Calculations on aqueous Si–N cleavage in a silicon nitride cluster model (ring Si(NH₂)₂NH(SiH₂NH), site Si(NH₂)₂-NH, etchant HF) (3 extra explicit H2O, [etchant] = 1 M, associative pathway) with ωB97M-V/SMD//B3LYP-D4 (remark: this method missed its lab check) yield a ΔG of the product complex vs. separated reactants (25 °C) of -146.7 kJ mol⁻¹.

With LC-ωPBE-D3(BJ)/SMD//B3LYP-D4, we obtain for Si-Si scission by F⁻(aq) (Si model cluster: Si(OH)₃-SiH₃) (6 extra explicit H2O, [etchant] = 1 M, associative pathway) (remark: this method missed its lab check) a ΔG of the product complex vs. separated reactants (25 °C) of -80.8 kJ mol⁻¹.

With ωB97M-V/SMD//B3LYP-D4, we obtain for the splitting of Ge(OH)₂F-OGe(OH)₃ (GeO₂ model cluster) at the Ge–O bond by H₂O₂ (its O–O bond remaining unbroken) under aqueous conditions (3 extra explicit H2O, [etchant] = 1 M, associative pathway) (remark: this method missed its lab check) a ΔG of the product complex vs. separated reactants (25 °C) of 31.1 kJ mol⁻¹.

With PBE0-D3(BJ)/SMD//B3LYP-D4, we obtain for the aqueous cleavage of the Si-B bond of Si(OH)3-BH3⁻ (a cluster model of boron-doped silicon) by water (microsolvated by 3 additional waters, in pure water, direct adduct-free channel) (remark: this method missed its lab check) a ΔG of the product complex vs. separated reactants (25 °C) of -83.9 kJ mol⁻¹.

With PBE0-D3(BJ)/SMD//B3LYP-D4, we obtain for aqueous Si–N cleavage in a silicon nitride cluster model (ring Si(NH₂)₂NH(SiH₂NH)₃, site Si(NH₂)₂-NH, etchant HF) (3 extra explicit H2O, [etchant] = 1 M, associative pathway) (remark: this method missed its lab check) a ΔG of the product complex vs. separated reactants (25 °C) of -65.7 kJ mol⁻¹.

With ωB97M-V/SMD//B3LYP-D4, we obtain for the aqueous cleavage of the Si-O bond of Si(C2H5)(OH)2-OSiH3 (a cluster model of a low-k film or a silane's monolayer) by HF with H3O⁺ (3 further explicit waters, etchant at 1 mol/L, its parts already together, associative path) (remark: this method missed its lab check) a ΔG of the product complex vs. separated reactants (25 °C) of 13.0 kJ mol⁻¹.

Calculations on Si–Si bond cleavage in the SiGe cluster model SiH₂(OH)-Si(GeH₃)₃ by HF₂⁻ in aqueous solution (3 extra explicit H2O, [etchant] = 1 M, associative pathway) with PBE0-D3(BJ)/SMD//B3LYP-D4 (remark: this method missed its lab check) yield a ΔG of the product complex vs. separated reactants (25 °C) of -64.1 kJ mol⁻¹.

Calculations on the aqueous cleavage of the Hf-O bond of Hf(OH)3-OTi(OH)3 (a cluster model of doped or mixed HfO2) by H3PO4 (3 further explicit waters, etchant at 1 mol/L, a path on which the metal first binds the new group) with ωB97M-V/C-PCM//B3LYP-D4 (remark: this method missed its lab check; includes the metal's uptake of water; the metal may hold too few waters; forms with a further bridge, which can be much lower, were left out) yield a ΔG of the product complex vs. separated reactants (25 °C) of -98.5 kJ mol⁻¹.

With ωB97M-V/C-PCM//B3LYP-D4, we obtain for the breaking of the Si-N bond by F⁻(aq) in silicon nitride modeled as the cluster SiF₃-NHSiH₃ (1 further explicit water, etchant at 1 mol/L, associative path) (remark: this method missed its lab check; with so few waters the separated reactants lie too high, so the etchant seems too reactive) a ΔG of the product complex vs. separated reactants (25 °C) of -93.9 kJ mol⁻¹.

With r2SCAN-D4/SMD//B3LYP-D4, we obtain for Si-Si scission by F⁻(aq) (Si model cluster: Si(SiH₃)(OH)₂-SiH₃) (3 extra explicit H2O, [etchant] = 1 M, associative pathway) (remark: this method missed its lab check) a ΔG of the product complex vs. separated reactants (25 °C) of -88.6 kJ mol⁻¹.

With PBE0-D3(BJ)/SMD//B3LYP-D4, we obtain for Si–O bond cleavage in the tin silicate cluster model Si(OH)₃–OSn(OH)₃ by F⁻ in aqueous solution (3 extra explicit H2O, [etchant] = 1 M, associative pathway) (remark: this method missed its lab check; includes the metal's uptake of water; the metal may hold too few waters; forms with a further bridge, which can be much lower, were left out) a ΔG of the product complex vs. separated reactants (25 °C) of -35.8 kJ mol⁻¹.

Calculations on the reaction of the silicon oxynitride model cluster Si(OSiH₃)₃-NHSiH₃ with HF in water to break the Si–N bond (3 extra explicit H2O, [etchant] = 1 M, associative pathway) with ωB97M-V/C-PCM//B3LYP-D4 (remark: this method missed its lab check) yield a ΔG of the product complex vs. separated reactants (25 °C) of -10.3 kJ mol⁻¹.

With LC-ωPBE-D3(BJ)/SMD//B3LYP-D4, we obtain for Si-Si bond scission by HF(aq) in SiH₂(OH)-Si(GeH₃)₃ (a molecular model of SiGe) (3 extra explicit H2O, [etchant] = 1 M, associative pathway) (remark: this method missed its lab check) a ΔG of the product complex vs. separated reactants (25 °C) of -74.3 kJ mol⁻¹.

Calculations on OH⁻-induced Si–Si cleavage of Si(SiH₃)₂(OH)-SiH₃ in water (cluster model for Si) (1 further explicit water, etchant at 1 mol/L, associative path) with ωB97M-V/C-PCM//B3LYP-D4 (remark: this method missed its lab check; with so few waters the separated reactants lie too high, so the etchant seems too reactive) yield a ΔG of the product complex vs. separated reactants (25 °C) of -121.2 kJ mol⁻¹.

With PBE0-D3(BJ)/SMD//B3LYP-D4, we obtain for the aqueous cleavage of the Ge-O bond of GeCl3-OGeH3 (a cluster model of GeO2) by H3PO4 (3 further explicit waters, etchant at 1 mol/L, associative path) (remark: this method missed its lab check) a ΔG of the product complex vs. separated reactants (25 °C) of 27.6 kJ mol⁻¹.

Calculations on aqueous-phase Si–O bond scission in the SiO₂ cluster model Si(OSiH₃)₂(OH)-OSiH₃ by HF in the presence of HCl (explicit solvation by 3 extra waters, 1 molar etchant in preassociated form, associative channel) with r2SCAN-D4/SMD//B3LYP-D4 (remark: this method missed its lab check) yield a ΔG of the product complex vs. separated reactants (25 °C) of 10.5 kJ mol⁻¹.

With ωB97M-V/SMD//B3LYP-D4, we obtain for the aqueous cleavage of the Si-O bond of Si(OH)2F-OSi(OH)3 (a cluster model of SiO2) by H2O2 (keeping its O-O bond) (3 further explicit waters, etchant at 1 mol/L, associative path) (remark: this method missed its lab check) a ΔG of the product complex vs. separated reactants (25 °C) of 45.8 kJ mol⁻¹.

Calculations on aqueous-phase Si–C bond cleavage by H2O in SiF₃-CH₂SiH₃ (SiC or SiCO cluster model) (3 additional explicit water molecules, pure water, associative mechanism) with ωB97M-V/C-PCM//B3LYP-D4 (remark: this method missed its lab check) yield a ΔG of the product complex vs. separated reactants (25 °C) of -35.9 kJ mol⁻¹.

Calculations on Si-Si bond cleavage by aqueous OH⁻ at SiH₂-SiH₂ in the SiH₂(SiH₂)₅ ring cluster model of amorphous silicon (3 extra explicit H2O, [etchant] = 1 M, associative pathway) with r2SCAN-D4/SMD//B3LYP-D4 (remark: this method missed its lab check) yield a ΔG of the product complex vs. separated reactants (25 °C) of -52.8 kJ mol⁻¹.

With PBE0-D3(BJ)/SMD//B3LYP-D4, we obtain for HBr-induced splitting of InCl₂(H₂O)-AsH₂ (InAs model cluster) at its In–As bond under aqueous conditions (pathway with the new ligand coordinating to the metal first, 3 additional explicit waters, preformed etchant complex at 1 mol/L) (remark: this method missed its lab check; includes the metal's uptake of water; the metal may hold too few waters) a ΔG of the product complex vs. separated reactants (25 °C) of 11.4 kJ mol⁻¹.

With r2SCAN-D4/SMD//B3LYP-D4, we obtain for aqueous-phase scission of the boron–nitrogen bond in B(OH)₂-NHSiH₃ (a molecular model for SiBN) by the OH⁻ ion (3 extra explicit H2O, [etchant] = 1 M, associative pathway) (remark: this method missed its lab check) a ΔG of the product complex vs. separated reactants (25 °C) of -22.9 kJ mol⁻¹.

Calculations on the aqueous cleavage of the Si-O bond of Si(OH)F2-OH by acid hydrolysis with H3O⁺ (3 further explicit waters, etchant at 1 mol/L, associative path) with PBE0-D3(BJ)/SMD//B3LYP-D4 (remark: this method missed its lab check; probably too high, as the hydronium must stay beside the bond) yield a ΔG of the product complex vs. separated reactants (25 °C) of 24.6 kJ mol⁻¹.

With PBE0-D3(BJ)/SMD//B3LYP-D4, we obtain for the reaction in which aqueous peracetic acid oxidizes the silicon–hydrogen bond of the Si(GeH₃)₂(OH)-H cluster model for SiGe (3 additional explicit water molecules, 1 M etchant, stepwise oxidation) (remark: this method missed its lab check) a ΔG of the product complex vs. separated reactants (25 °C) of -421.4 kJ mol⁻¹.

Calculations on Si–O bond cleavage in Si(OH)₂F-OSi(OH)₃ (a cluster model of SiO₂) by H₃PO₄ together with H₃O⁺ in aqueous solution (explicit solvation by 3 extra waters, 1 molar etchant in preassociated form, associative channel) with r2SCAN-D4/SMD//B3LYP-D4 (remark: this method missed its lab check) yield a ΔG of the product complex vs. separated reactants (25 °C) of 20.5 kJ mol⁻¹.